First-principles data

| Formula | Case | Theory | Density of states within about 0.2 eV of the Fermi level [states/eV per atom] |
|---|---|---|---|
| WP | (11-20) film, about 10 Å thick, with Sb for the outermost P | optB88-vdW | 0.679 |